{"compound": "CuHg2InS4", "space_group": "I-4", "system": "temperature: 300, mass of: In, mass: 27.0", "method": "Boltzmann equation in the hybrid HSE06, with In's mass set to 27", "⟨κl⟩ (300 K, BTE, HSE06, one element assigned a different mass) [W/m-K]": 1.37, "lattice thermal conductivity along the most conductive direction at 300 K from the Boltzmann transport equation (HSE06, atomic mass of one element changed) [W/m-K]": 1.41, "lowest directional κL at 300 K from the HSE06 phonon Boltzmann transport equation with one element's mass modified [W/m-K]": 1.29, "lattice thermal conductivity anisotropy ratio κ_max/κ_min at 300 K (BTE, HSE06, one element's mass changed)": 1.09, "average isotopically pure lattice thermal conductivity at 300 K (BTE, HSE06, atomic mass of one element changed) [W/m-K]": 1.38, "mean relative phonon linewidth at 300 K (BTE, HSE06, one element's mass changed) [%]": 4.10}
{"compound": "rhombohedral Mg2InTaO6", "space_group": "R3", "system": "temperature: 300, mass of: Mg, mass: 137.3", "method": "Boltzmann equation in the hybrid HSE06, with Mg's mass set to 137.3", "⟨κl⟩ (300 K, BTE, HSE06, one element assigned a different mass) [W/m-K]": 7.71, "lattice thermal conductivity along the most conductive direction at 300 K from the Boltzmann transport equation (HSE06, atomic mass of one element changed) [W/m-K]": 8.16, "lowest directional κL at 300 K from the HSE06 phonon Boltzmann transport equation with one element's mass modified [W/m-K]": 7.48, "lattice thermal conductivity anisotropy ratio κ_max/κ_min at 300 K (BTE, HSE06, one element's mass changed)": 1.09, "average isotopically pure lattice thermal conductivity at 300 K (BTE, HSE06, atomic mass of one element changed) [W/m-K]": 7.84, "mean relative phonon linewidth at 300 K (BTE, HSE06, one element's mass changed) [%]": 2.24}
{"compound": "Li4MnGeO6", "space_group": "C2", "system": "temperature: 300, mass of: Ge, mass: 207.2", "method": "Boltzmann equation in the hybrid HSE06, with Ge's mass set to 207.2", "remark": "without scattering by spins", "⟨κl⟩ (300 K, BTE, HSE06, one element assigned a different mass) [W/m-K]": 5.40, "lattice thermal conductivity along the most conductive direction at 300 K from the Boltzmann transport equation (HSE06, atomic mass of one element changed) [W/m-K]": 6.41, "lowest directional κL at 300 K from the HSE06 phonon Boltzmann transport equation with one element's mass modified [W/m-K]": 3.73, "lattice thermal conductivity anisotropy ratio κ_max/κ_min at 300 K (BTE, HSE06, one element's mass changed)": 1.72, "average isotopically pure lattice thermal conductivity at 300 K (BTE, HSE06, atomic mass of one element changed) [W/m-K]": 5.55, "a-axis phonon thermal conductivity κph at T = 300 K from HSE06 Boltzmann transport with one element's mass artificially changed [W/m-K]": 6.39}
{"compound": "tetragonal TiSn2O6", "space_group": "P42/mnm", "system": "temperature: 300, mass of: Ti, mass: 118.7", "method": "Boltzmann equation in the hybrid HSE06, with Ti's mass set to 118.7", "⟨κl⟩ (300 K, BTE, HSE06, one element assigned a different mass) [W/m-K]": 19.74, "lattice thermal conductivity along the most conductive direction at 300 K from the Boltzmann transport equation (HSE06, atomic mass of one element changed) [W/m-K]": 22.74, "lowest directional κL at 300 K from the HSE06 phonon Boltzmann transport equation with one element's mass modified [W/m-K]": 18.25, "lattice thermal conductivity anisotropy ratio κ_max/κ_min at 300 K (BTE, HSE06, one element's mass changed)": 1.25, "average isotopically pure lattice thermal conductivity at 300 K (BTE, HSE06, atomic mass of one element changed) [W/m-K]": 20.28, "mean relative phonon linewidth at 300 K (BTE, HSE06, one element's mass changed) [%]": 1.30}
{"compound": "rhombohedral HgInPSe", "space_group": "R3m", "system": "temperature: 300, mass of: Hg, mass: 114.8", "method": "Boltzmann equation in the hybrid HSE06, with Hg's mass set to 114.8", "⟨κl⟩ (300 K, BTE, HSE06, one element assigned a different mass) [W/m-K]": 3.65, "lattice thermal conductivity along the most conductive direction at 300 K from the Boltzmann transport equation (HSE06, atomic mass of one element changed) [W/m-K]": 4.00, "lowest directional κL at 300 K from the HSE06 phonon Boltzmann transport equation with one element's mass modified [W/m-K]": 2.95, "lattice thermal conductivity anisotropy ratio κ_max/κ_min at 300 K (BTE, HSE06, one element's mass changed)": 1.36, "average isotopically pure lattice thermal conductivity at 300 K (BTE, HSE06, atomic mass of one element changed) [W/m-K]": 3.66, "mean relative phonon linewidth at 300 K (BTE, HSE06, one element's mass changed) [%]": 3.28}
{"compound": "orthorhombic Ti3O3N2", "space_group": "Cmcm", "system": "temperature: 300, grain: 20, mass of: Ti, mass: 91.2", "method": "Boltzmann equation in the hybrid HSE06, with Ti's mass set to 91.2", "⟨κl⟩ (300 K, BTE, HSE06, one element assigned a different mass) [W/m-K]": 9.36, "lattice thermal conductivity along the most conductive direction at 300 K from the Boltzmann transport equation (HSE06, atomic mass of one element changed) [W/m-K]": 10.49, "lowest directional κL at 300 K from the HSE06 phonon Boltzmann transport equation with one element's mass modified [W/m-K]": 7.67, "lattice thermal conductivity anisotropy ratio κ_max/κ_min at 300 K (BTE, HSE06, one element's mass changed)": 1.37, "average isotopically pure lattice thermal conductivity at 300 K (BTE, HSE06, atomic mass of one element changed) [W/m-K]": 9.41, "mean relative phonon linewidth at 300 K (BTE, HSE06, one element's mass changed) [%]": 2.66}
{"compound": "rhombohedral TmCuO2", "space_group": "R-3m", "system": "temperature: 300, grain: 20, mass of: O, mass: 127.6", "method": "Boltzmann equation in the hybrid HSE06, with O's mass set to 127.6", "⟨κl⟩ (300 K, BTE, HSE06, one element assigned a different mass) [W/m-K]": 13.21, "lattice thermal conductivity along the most conductive direction at 300 K from the Boltzmann transport equation (HSE06, atomic mass of one element changed) [W/m-K]": 15.68, "lowest directional κL at 300 K from the HSE06 phonon Boltzmann transport equation with one element's mass modified [W/m-K]": 11.97, "lattice thermal conductivity anisotropy ratio κ_max/κ_min at 300 K (BTE, HSE06, one element's mass changed)": 1.31, "average isotopically pure lattice thermal conductivity at 300 K (BTE, HSE06, atomic mass of one element changed) [W/m-K]": 13.28, "mean relative phonon linewidth at 300 K (BTE, HSE06, one element's mass changed) [%]": 1.00}
{"compound": "tetragonal CdZn4Te5", "space_group": "I-4", "system": "temperature: 300, mass of: Cd, mass: 65.4", "method": "Boltzmann equation in the hybrid HSE06, with Cd's mass set to 65.4", "⟨κl⟩ (300 K, BTE, HSE06, one element assigned a different mass) [W/m-K]": 12.81, "lattice thermal conductivity along the most conductive direction at 300 K from the Boltzmann transport equation (HSE06, atomic mass of one element changed) [W/m-K]": 12.85, "lowest directional κL at 300 K from the HSE06 phonon Boltzmann transport equation with one element's mass modified [W/m-K]": 12.73, "lattice thermal conductivity anisotropy ratio κ_max/κ_min at 300 K (BTE, HSE06, one element's mass changed)": 1.01, "average isotopically pure lattice thermal conductivity at 300 K (BTE, HSE06, atomic mass of one element changed) [W/m-K]": 13.10, "mean relative phonon linewidth at 300 K (BTE, HSE06, one element's mass changed) [%]": 1.05}